## UNa₄O₅ (space group I4/m, tetragonal)
r2SCAN results
highest infrared-active longitudinal optical mode frequency: 688 cm^-1

## ULa₃O₆Cl₃ (space group P6₃/m, hexagonal)
r2SCAN results
highest infrared-active longitudinal optical mode frequency: 589 cm^-1

## CuCNH₂S₂ (space group P2₁2₁2₁, orthorhombic)
r2SCAN results
highest infrared-active longitudinal optical mode frequency: 3532 cm^-1

## Cs2Cu2TiSe4 (space group P42/mcm)
r2SCAN and r2SCAN+rVV10 results
highest infrared-active longitudinal optical mode frequency: 358 cm^-1

## MnLaF₅ (space group C2/c, monoclinic)
r2SCAN+U and HSE06 results
highest infrared-active longitudinal optical mode frequency: 569 cm^-1

## SnV2O6 (space group C2/m)
r2SCAN+U and HSE06 results
highest infrared-active longitudinal optical mode frequency: 933 cm^-1

## luzonite Ga₀.₇₅Al₀.₂₅As
r2SCAN results
highest infrared-active longitudinal optical mode frequency: 370 cm^-1

## ordered Mg₀.₈₇₅Cd₀.₀₆₂₅Zn₀.₀₆₂₅O (space group P4/mmm, tetragonal)
r2SCAN results
highest infrared-active longitudinal optical mode frequency: 709 cm^-1

## Rh₂AgF₁₂ (space group P1̄, triclinic)
PBEsol+U results
highest infrared-active longitudinal optical mode frequency: 712 cm^-1

## InGeF₇ (space group P2₁, monoclinic)
r2SCAN results
highest infrared-active longitudinal optical mode frequency: 724 cm^-1

## RhCoSr₃O₆ (space group C2/c, monoclinic)
r2SCAN+U and HSE06 results
highest infrared-active longitudinal optical mode frequency: 657 cm^-1

## Bi₂Pb₂Se₅ (space group P3̄m1, trigonal)
r2SCAN and r2SCAN+rVV10 results
highest infrared-active longitudinal optical mode frequency: 172 cm^-1

## YBiMg2O6 (space group R3)
r2SCAN results
highest infrared-active longitudinal optical mode frequency: 652 cm^-1

## BaAg2SiTe2Se2 (space group C2)
r2SCAN and r2SCAN+rVV10 results
highest infrared-active longitudinal optical mode frequency: 426 cm^-1

## Zn2CrV3O8 (space group R-3)
r2SCAN+U and HSE06 results
highest infrared-active longitudinal optical mode frequency: 712 cm^-1

## MnSr₆N₅ (space group P6₃/mcm, hexagonal)
r2SCAN and HSE06 results
highest infrared-active longitudinal optical mode frequency: 721 cm^-1